First-principles data

| compound | space group | system | method | remark | result |
|---|---|---|---|---|---|
| Ba₄I₄Po | C2/m | - | DFT-r2SCAN | - | DOS within ~0.4 eV of EF 0.459 states/eV per atom |
| Ge₃Zr₅ | Fmmm | neutral Zr vacancy (VZr) (site 1 of 3), cell size N_atoms = 32 | r2SCAN+SOC | - | DOS within ~0.4 eV of EF 0.806 states/eV per atom |
| AlIrO₄ | Cmmm | - | DFT-HSE06 | - | DOS within ~0.4 eV of EF 0.281 states/eV per atom |
| VAl12 | Im-3 | Ga substituting for Al, 1 in 24 | DFT-r2SCAN | - | DOS within ~0.4 eV of EF 0.496 states/eV per atom |
| Ni7PtAl4 | Pm | - | DFT-r2SCAN | - | DOS within ~0.4 eV of EF 0.570 states/eV per atom; energy relative to the composition-weighted average of Ni₂Al and Pt₂Al in their Pnma forms -4.436 meV/atom |
| C₆Ge₇Si₃ | Cm | P-on-C substitution (PC) (site 1 of 6), 16.7% P-doped | GFN1-xTB (tight binding) | - | DOS within ~0.4 eV of EF 0.206 states/eV per atom |
| La2RhAu3Zn4 | P-4m2 | - | DFT-HSE06 | - | DOS within ~0.4 eV of EF 0.477 states/eV per atom |
| La₂Pd₅Si₂ | P4/mmm | neutral Pd vacancy (VPd) (12-fold site), cell size N_atoms = 36 | BEEF-vdW | - | DOS within ~0.4 eV of EF 0.469 states/eV per atom |
| Sn7Ge2Si7 | P2 | - | rev-vdW-DF2 | - | DOS within ~0.4 eV of EF 0.069 states/eV per atom |
| L12 TiPt3 | Pm-3m | Bi substituting for Pt, 1 in 24 | r2SCAN+rVV10 | - | DOS within ~0.4 eV of EF 0.823 states/eV per atom |
| Pt₃Se₈Ti | P3̄m1 | - | vdW-DF3-opt2 | - | DOS within ~0.4 eV of EF 0.299 states/eV per atom |
| Bi₃In₁₂Sn | P4/mmm | neutral In vacancy (VIn) (site 5 of 5), cell size N_atoms = 32 | DFT (LDA) | doubtful | DOS within ~0.4 eV of EF 0.435 states/eV per atom |
| NbPt | P4/mmm | Mn-on-Nb substitution (MnNb), site fraction 1/16 | r2SCAN+rVV10 | - | DOS within ~0.4 eV of EF 0.604 states/eV per atom; spin polarisation near the Fermi level 1.85 %; total spin moment per cell 3.287 μB; maximum spin magnetic moment on a single atom 3.872 μB |
| YRu2Ga2C | P4/mmm | Fe substituting for Ru, 1 in 8 | DFT-r2SCAN | - | DOS within ~0.4 eV of EF 0.435 states/eV per atom |
| LiO₃Ru | C2/m | neutral O vacancy (VO) (site 1 of 2), cell size N_atoms = 30 | DFT-PBEsol | - | DOS within ~0.4 eV of EF 0.512 states/eV per atom |
| TiS | P63/mmc | - | MS-PBEl | - | DOS within ~0.4 eV of EF 0.581 states/eV per atom |
| RuSe₈Ta₃ | Cm | neutral Ta vacancy (VTa) (site 1 of 2), cell size N_atoms = 24 | r2SCAN+rVV10 | - | DOS within ~0.4 eV of EF 0.551 states/eV per atom |
| Ti2SiN | P63/mmc | - | DFT-r2SCAN | - | DOS within ~0.4 eV of EF 0.402 states/eV per atom |
| Ag₁₃Pd₃ | Amm2 | Zn-on-Pd substitution (ZnPd) (next to 11 Ag and 1 Pd), site fraction 1/6 | vdW-DF3-opt1 | - | DOS within ~0.4 eV of EF 0.284 states/eV per atom |
| LaNiO₃ | R3̄c | Hf-on-La substitution (HfLa), site fraction 1/8 | SOGGA | - | DOS within ~0.4 eV of EF 0.373 states/eV per atom; spin polarisation near the Fermi level -18.91 %; total spin moment per cell 4.258 μB; maximum spin magnetic moment on a single atom 0.625 μB |
| InNb₃ | Pm3̄n | - | DFT-HSE06 | - | DOS within ~0.4 eV of EF 1.062 states/eV per atom |
| ZrTiAs2Te2 | Imm2 | neutral Zr-on-Ti antisite, 30-atom cell | DFT-PBEsol | - | DOS within ~0.4 eV of EF 0.203 states/eV per atom |
| ZrZn3 | Pm-3m | - | DFT (LDA) | - | DOS within ~0.4 eV of EF 0.661 states/eV per atom |
| O₈Pd₃Sb | R3̄m | neutral H interstitial (Hᵢ), cell size N_atoms = 24 | HISS | - | DOS within ~0.4 eV of EF 0.108 states/eV per atom |